First-principles data

At the DFT (r2SCAN) level, Sr4BiO7 (P21, monoclinic) shows a Pugh's ductility index (B/G) of 2.13, a longitudinal wave speed c_L of 4.95 km/s, a shear sound velocity of 2.66 km/s, an average sound velocity of 2.97 km/s, a θ_D of 350 K and a glass limit of κ_lat of 0.89 W/(m K). At the DFT (r2SCAN) level, Ca6Zn5Ge (Cmmm, orthorhombic) (remark: metallic, and in good metals electrons carry most of the heat) shows a Pugh's ductility index (B/G) of 1.43, a longitudinal wave speed c_L of 4.53 km/s, a shear sound velocity of 2.73 km/s, an average sound velocity of 3.02 km/s, a θ_D of 310 K and a glass limit of κ_lat of 0.66 W/(m K). At the DFT (r2SCAN) level, Pb3GeO5 (P21, monoclinic) shows a Pugh's ductility index (B/G) of 1.20, a longitudinal wave speed c_L of 2.78 km/s, a shear sound velocity of 1.75 km/s, an average sound velocity of 1.93 km/s, a θ_D of 222 K and a glass limit of κ_lat of 0.52 W/(m K). According to r2SCAN+rVV10, As5Te7I (Cm) has a Pugh's ductility index (B/G) of 1.38, a longitudinal wave speed c_L of 2.73 km/s, a shear sound velocity of 1.66 km/s, an average sound velocity of 1.83 km/s, a θ_D of 175 K and a glass limit of κ_lat of 0.35 W/(m K).